DFT results

When the reaction SbH3(g) → SbH2* + H* (dissociative adsorption; SbH2 goes to the Ge adatom and H to the Ge rest atom) at an adatom and the nearest rest atom (bare Ge and bare Ge) on 2×2 adatom structure of clean Ge(111) (1.66 nm² supercell) is calculated with r²SCAN+rVV10, the Sb-Ge distance at the transition state (a bond that the reaction forms) is 2.93 Å, the H-Ge distance at the transition state (a bond that the reaction forms) is 1.95 Å, the Sb-H distance at the transition state (a bond that the reaction breaks) is 1.89 Å and the lower bound on the transition state's imaginary frequency is 187 cm-1.